Relaxed structures from a DFT study of SiH3SiH2 adsorbed on Ru/Si-terminated CsCl-type RuSi(110) precovered with 12.3 O per nm²

They can include metastable forms and reference structures, such as a clean host or a free molecule. Learned potentials proposed many of the starting structures, and made any amorphous part.

A slab (H5O12Ru32Si34), relaxed in rev-vdW-DF2 with the first 32 atoms held:
83
Lattice="10.1525 0 0 -3.3842 9.5719 0 0 0 25" pbc="T T F"
Ru 0.846 1.196 6
Si 3.384 1.196 6
Ru 5.922 1.196 6
Si 8.46 1.196 6
Si 0 3.59 6
Ru 2.538 3.59 6
Si 5.076 3.59 6
Ru 7.614 3.59 6
Ru -0.846 5.982 6
Si 1.692 5.982 6
Ru 4.23 5.982 6
Si 6.768 5.982 6
Si -1.692 8.375 6
Ru 0.846 8.375 6
Si 3.384 8.375 6
Ru 5.922 8.375 6
Si 0 0 8.072
Ru 2.538 0 8.072
Si 5.076 0 8.072
Ru 7.614 0 8.072
Ru -0.846 2.393 8.072
Si 1.692 2.393 8.072
Ru 4.23 2.393 8.072
Si 6.768 2.393 8.072
Si -1.692 4.786 8.072
Ru 0.846 4.786 8.072
Si 3.384 4.786 8.072
Ru 5.922 4.786 8.072
Ru -2.538 7.179 8.072
Si 0 7.179 8.072
Ru 2.538 7.179 8.072
Si 5.076 7.179 8.072
Ru 0.857 1.198 10.05
Ru 4.215 6.001 10.042
Ru 0.818 8.37 10.02
Ru 5.955 8.362 10.044
Si 3.319 1.202 10.116
Ru 5.955 1.171 10.116
Si 8.516 1.162 10.055
Si 0.039 3.578 10.138
Ru 2.499 3.6 10.069
Ru 7.63 3.581 10.109
Si 5.002 3.662 10.058
Ru -0.868 5.972 10.085
Si 3.407 8.343 10.079
Si 6.727 6.058 10.221
Si 1.716 5.955 10.305
Si -1.746 8.397 10.26
Ru 4.298 2.368 12.039
Si 0.097 7.192 12.014
Ru 9.32 2.324 12.081
Ru 5.857 4.798 12.081
Ru 2.532 7.473 12.138
Ru 4.347 9.547 12.059
Ru -0.658 9.502 12.189
Si 8.221 4.613 12.26
Ru 0.516 4.737 12.264
Ru -2.329 7.005 12.306
Si 5.222 0.121 12.398
Si 6.778 2.289 12.467
O 9.393 0.545 13.043
O 4.258 4.061 13.083
O 4.288 7.876 13.162
O 0.667 2.944 13.306
O 3.013 1.584 13.392
O 2.153 5.706 13.377
O 7.451 3.508 13.477
O 5.985 1.197 13.567
Si 5.415 6.749 13.629
Si -2.773 9.326 13.627
H -0.107 5.045 14.134
Si 3.301 4.848 14.153
O 6.624 7.875 14.224
Si 1.807 2.272 14.25
Si -1.122 6.212 14.345
O 1.069 0.889 14.84
O 4.44 5.911 14.776
O 2.534 3.593 14.991
H 1.446 8.061 15.09
H 8.052 5.498 15.234
Si 0.208 7.566 15.754
H -0.605 8.722 16.234
H 0.568 6.692 16.913

A slab (H5O12Ru32Si34), relaxed in rev-vdW-DF2 with the first 32 atoms held:
83
Lattice="10.1525 0 0 -3.3842 9.5719 0 0 0 25" pbc="T T F"
Ru 0.846 1.196 6
Si 3.384 1.196 6
Ru 5.922 1.196 6
Si 8.46 1.196 6
Si 0 3.59 6
Ru 2.538 3.59 6
Si 5.076 3.59 6
Ru 7.614 3.59 6
Ru -0.846 5.982 6
Si 1.692 5.982 6
Ru 4.23 5.982 6
Si 6.768 5.982 6
Si -1.692 8.375 6
Ru 0.846 8.375 6
Si 3.384 8.375 6
Ru 5.922 8.375 6
Si 0 0 8.072
Ru 2.538 0 8.072
Si 5.076 0 8.072
Ru 7.614 0 8.072
Ru -0.846 2.393 8.072
Si 1.692 2.393 8.072
Ru 4.23 2.393 8.072
Si 6.768 2.393 8.072
Si -1.692 4.786 8.072
Ru 0.846 4.786 8.072
Si 3.384 4.786 8.072
Ru 5.922 4.786 8.072
Ru -2.538 7.179 8.072
Si 0 7.179 8.072
Ru 2.538 7.179 8.072
Si 5.076 7.179 8.072
Ru 0.854 1.213 10.025
Ru 5.917 1.181 10.025
Ru 4.227 5.976 10.048
Si 3.316 1.217 10.1
Si 0.092 3.596 10.077
Ru 2.556 3.591 10.053
Si 5.048 3.622 10.103
Ru 7.582 3.618 10.097
Si 1.738 5.929 10.127
Ru -0.842 5.984 10.084
Si 3.415 8.336 10.079
Ru 5.926 8.36 10.055
Si 8.486 1.164 10.213
Ru 0.84 8.347 10.156
Si -1.792 8.393 10.21
Si 6.728 6.05 10.252
Ru -0.708 2.57 11.994
Ru 4.394 2.249 12.111
Ru 5.895 4.742 12.124
Ru 2.531 7.117 12.098
Ru 4.028 9.452 12.103
Ru -0.9 9.568 12.106
Si 6.905 2.262 12.156
Si 8.289 4.653 12.246
Ru 0.741 4.895 12.219
Ru -2.317 6.985 12.342
Si 0.029 7.316 12.315
Si 1.66 9.482 12.314
O 9.21 0.67 12.915
O 2.798 1.69 13.218
O 4.16 7.705 13.152
O 4.506 3.853 13.32
O 7.541 3.37 13.354
O 2.328 5.511 13.374
O 0.599 3.271 13.466
O 0.792 8.474 13.47
Si -2.982 9.481 13.517
Si 5.402 6.708 13.622
O 6.512 7.981 14.093
Si 1.724 2.374 14.242
Si 3.469 4.701 14.261
Si -1.531 6.142 14.643
O 0.908 1.012 14.749
H -0.757 4.858 14.744
O 4.513 5.855 14.846
O 2.621 3.519 15.09
H 7.324 5.794 15.317
H -0.568 8.988 15.946
H 1.158 7.239 15.961
Si -0.297 7.535 16.099
H -0.74 7.093 17.46

A slab (H5O12Ru32Si34), relaxed in rev-vdW-DF2 with the first 32 atoms held:
83
Lattice="10.1525 0 0 -3.3842 9.5719 0 0 0 25" pbc="T T F"
Ru 0.846 1.196 6
Si 3.384 1.196 6
Ru 5.922 1.196 6
Si 8.46 1.196 6
Si 0 3.59 6
Ru 2.538 3.59 6
Si 5.076 3.59 6
Ru 7.614 3.59 6
Ru -0.846 5.982 6
Si 1.692 5.982 6
Ru 4.23 5.982 6
Si 6.768 5.982 6
Si -1.692 8.375 6
Ru 0.846 8.375 6
Si 3.384 8.375 6
Ru 5.922 8.375 6
Si 0 0 8.072
Ru 2.538 0 8.072
Si 5.076 0 8.072
Ru 7.614 0 8.072
Ru -0.846 2.393 8.072
Si 1.692 2.393 8.072
Ru 4.23 2.393 8.072
Si 6.768 2.393 8.072
Si -1.692 4.786 8.072
Ru 0.846 4.786 8.072
Si 3.384 4.786 8.072
Ru 5.922 4.786 8.072
Ru -2.538 7.179 8.072
Si 0 7.179 8.072
Ru 2.538 7.179 8.072
Si 5.076 7.179 8.072
Si 8.483 1.116 10.046
Si 6.809 6.05 10.036
Ru 0.869 1.156 10.05
Si 3.409 1.177 10.09
Si -0.034 3.564 10.1
Ru 2.428 3.608 10.078
Si 1.752 5.976 10.149
Ru 4.173 5.97 10.102
Si -1.687 8.448 10.117
Ru 0.795 8.384 10.106
Ru 5.935 8.353 10.064
Ru 5.938 1.102 10.166
Si 5.055 3.671 10.239
Ru -0.801 5.959 10.211
Si 3.467 8.358 10.191
Ru 7.55 3.607 10.253
Si 1.727 2.291 11.939
Ru 9.275 2.189 11.96
Ru 4.045 2.4 12.062
Ru 6.125 5.236 12.06
Si 0.248 7.153 12.054
Ru -2.386 7.377 12.125
Ru 2.54 0.111 12.302
Ru 2.493 7.385 12.278
Ru 4.423 9.445 12.295
Si 5.398 0.242 12.397
Si -1.347 4.549 12.367
Ru 1.044 4.931 12.41
Si 6.943 2.693 12.55
Si 3.839 5.476 12.57
O 5.549 3.47 12.968
Si 5.552 7.553 12.957
O 0.744 2.945 13.075
O 3.041 4.154 13.115
O 7.853 5.675 13.149
O -0.732 7.825 13.215
O 6.565 1.254 13.312
O 4.138 0.65 13.397
O 9.298 0.747 13.444
O 8.21 3.319 13.488
O 5.029 6.103 13.681
Si -2.868 9.504 13.752
H 0.421 5.262 13.975
O 6.717 7.997 14.148
Si 3.361 8.367 14.323
O 1.787 0.625 14.353
Si 1.647 6.373 14.402
H 2.598 9.375 15.107
H 0.704 7.16 15.247
H 2.501 5.52 15.276
H 4.257 7.684 15.306

A slab (O12Ru32Si32), relaxed in rev-vdW-DF2 with the first 32 atoms held:
76
Lattice="10.1525 0 0 -3.3842 9.5719 0 0 0 25" pbc="T T F"
Ru 0.846 1.196 6
Si 3.384 1.196 6
Ru 5.922 1.196 6
Si 8.46 1.196 6
Si 0 3.59 6
Ru 2.538 3.59 6
Si 5.076 3.59 6
Ru 7.614 3.59 6
Ru -0.846 5.982 6
Si 1.692 5.982 6
Ru 4.23 5.982 6
Si 6.768 5.982 6
Si -1.692 8.375 6
Ru 0.846 8.375 6
Si 3.384 8.375 6
Ru 5.922 8.375 6
Si 0 0 8.072
Ru 2.538 0 8.072
Si 5.076 0 8.072
Ru 7.614 0 8.072
Ru -0.846 2.393 8.072
Si 1.692 2.393 8.072
Ru 4.23 2.393 8.072
Si 6.768 2.393 8.072
Si -1.692 4.786 8.072
Ru 0.846 4.786 8.072
Si 3.384 4.786 8.072
Ru 5.922 4.786 8.072
Ru -2.538 7.179 8.072
Si 0 7.179 8.072
Ru 2.538 7.179 8.072
Si 5.076 7.179 8.072
Ru 0.85 1.196 10.047
Ru -0.851 5.982 10.031
Ru 4.215 5.999 10.044
Ru 0.825 8.367 10.036
Ru 5.931 8.372 10.031
Si 3.32 1.198 10.099
Ru 5.955 1.167 10.115
Si 8.51 1.168 10.065
Ru 2.514 3.59 10.053
Ru 7.632 3.583 10.126
Si 5.015 3.658 10.052
Si 3.401 8.338 10.093
Si 0.038 3.584 10.152
Si 6.748 6.052 10.213
Si -1.742 8.382 10.231
Si 1.697 5.954 10.306
Ru 4.279 2.384 12.013
Ru 9.296 2.341 12.115
Ru 5.859 4.799 12.078
Si 0.041 7.169 12.069
Ru 4.343 9.543 12.06
Ru 0.487 4.756 12.22
Ru -2.382 7.038 12.183
Ru 2.503 7.465 12.171
Ru -0.684 9.501 12.172
Si 5.223 0.147 12.364
Si 8.232 4.667 12.399
Si 6.795 2.337 12.491
O 9.399 0.529 13.042
O 4.179 4.115 13
O 2.852 1.679 13.235
O 4.291 7.861 13.154
O 2.056 5.722 13.447
O 5.968 1.231 13.549
O 0.51 3.067 13.46
O 7.431 3.554 13.547
Si 5.422 6.732 13.613
Si -2.759 9.307 13.614
Si 3.263 4.859 14.144
Si 1.735 2.316 14.243
O 6.687 7.811 14.161
O 1.074 0.889 14.818
O 4.43 5.9 14.75
O 2.551 3.58 14.984
